Simulation summary

r2SCAN run on orthorhombic YAlN₂ [Pmc2₁] finished: magnetic moment per atom = 0.00 μB per atom
r2SCAN run on orthorhombic CaRhIn₄(012) slab [Pmma] finished: workfunction = 4.00 eV
HSE06 run on Ag2CdSiTeSe3 [Cm] finished: calculated minimum direct energy gap = 1.24 eV
r2SCANh run on monoclinic Mg₂HgSe₃ [Cc] finished: calculated band gap Eg = 2.27 eV
r2SCAN+rVV10 run on defect chalcopyrite cadmium indium telluride finished: frequency of the lowest Γ-point optical mode = 46 1/cm, frequency of the highest optical mode at the Γ point (LO–TO splitting included) = 185 1/cm, largest principal static dielectric constant = 11.8
r2SCAN+rVV10 run on orthorhombic ThSn₂ [Cmcm] finished: redness minus yellowness (a* − b*) = -2.0
r2SCAN run on Y2GaTe [Cmcm] (remark: metallic, and in good metals electrons carry most of the heat) finished: mean sound velocity (Debye average) = 2.94 km s⁻¹, maximum speed of sound in any direction = 5.23 km s⁻¹, minimum acoustic velocity v_min over all propagation directions = 2.37 km s⁻¹, polycrystalline acoustic impedance = 26.8 MRayl, amorphous limit of the lattice thermal conductivity at 300 K from the Cahill model = 0.59 W m-1 K-1
r2SCAN+rVV10 run on orthorhombic Sr₂SiSe₂S₂ [Ama2] finished: mass per unit volume = 3.86 g/cm³, energy relative to the most stable decomposition products = 13 meV atom⁻¹, cohesive energy of the solid = 4.62 eV atom⁻¹